Calculated properties

Formula & Space group & System & Theory & Result \\
\hline
NiTe$_5$ & P2/m & - & DFT-PBEsol & V/N 26.9 Å^3/atom \\
ZrPtSi & P$\bar{6}$2m & (10$\bar{1}$0) surface, film thickness 15.1 Å & DFT (r2SCAN) & γ$_{surf}$ 2.14 J/m² \\
MgRh2In & Fm-3m & - & DFT (LDA) & DOS within ~0.2 eV of E$_F$ 0.347 states/eV per atom; average v$_F$ 6.676 10⁵ m/s \\
ordered InP$_{0.5}$Sb$_{0.5}$ & Cm & (010) surface, film thickness 4.4 Å & DFT (r2SCAN) & theoretical energy gap 1.73 eV \\
cubic quadruple perovskite LaMn$_7$O$_{12}$ & - & point defect $\mathrm{Co_{Mn}}$ (4-fold site), substitution level 1/14 & DFT (r2SCAN) & DOS within ~0.4 eV of E$_F$ 0.156 states/eV per atom; spin polarisation of the electronic states near the Fermi level 99.11 %; net spin magnetization integrated over the cell 54 Bohr magnetons; highest spin moment of any atom 3.631 Bohr magnetons \\
Ti$_4$Co$_3$Pd & R$\bar{3}$m & - & DFT-PBEsol & net spin moment 0.18 μB/atom \\
FeCoPt & Imm2 & (100) surface, film thickness 3.9 Å & DFT (r2SCAN) & WF 4.55 eV \\
B3AlNAsP2 & Pm & - & evGW0@r2SCAN & theoretical energy gap 0.99 eV \\
IrCu & - & film, in (110) orientation,, ~8 Å slab cut parallel to {110} of the tetragonal parent structure, with Ru occupying the outermost Cu sites & DFT-PBEsol & DOS within ~0.2 eV of E$_F$ 1.299 states/eV per atom \\
BaAgBi & P4/nmm & (100) surface, film thickness 10.0 Å & DFT (r2SCAN) & ionization potential (IP) 3.12 eV \\
Mg3PdGa2Al3 & P-62m & - & PET-OMat-S (machine-learned potential) & bulk modulus B 67 GPa \\
Ag$_2$WSe$_4$ & I$\bar{4}$2m & - & r2SCAN+rVV10 & E$_{form}$ -0.23 eV atom⁻¹ \\